Calculated properties

We ran DFT (PBE) on GaAl5AsP5 in Pmm2 and found that its volume per atom is 21 Å^3/atom.
When ordered Sn₀.₂Ge₀.₈ in No. 12 is calculated with DFT-LDA, the computed electronic band gap is 0.0 eV.
We ran DFT (PBE) on the alpha-quartz silicon(IV) oxide (101̄0) surface (7.2 Å film) and found that its ⟨d_NN⟩ is 1.569 Å, its vertical distance between the film's topmost and bottommost nuclei is 6.349 Å and its closest atom–atom distance is 1.539 Å.
We ran PBE+D3(BJ) on ZrTiSn₂Se₈ in No. 10 and found that its avg. interlayer spacing is 5.916 Å.
When the GeSc₂Te₄ (100) surface in No. 119 (14.6 Å film) is calculated with HSE06 hybrid DFT, the computed smallest direct gap is 1.256 eV.
When the neutral Ge self-interstitial in ordered Si₂.₅Ge₀.₅N₄ in No. 6 (28-atom cell, from the pure elements) is calculated with DFT (PBE) (remark: doubtful: it includes the strain energy of another functional's geometry), the E_f is 5.7 eV.
We ran RPBE on ZrTa2C3 in P-3m1 and found that its density of states within about 0.4 eV of the Fermi energy is 0.294 states/eV per atom.
We ran r2SCAN meta-GGA on the Pb₄CdSTe₄ (112̄0) surface in No. 160 (8.8 Å film) and found that its computed smallest direct gap is 1.455 eV.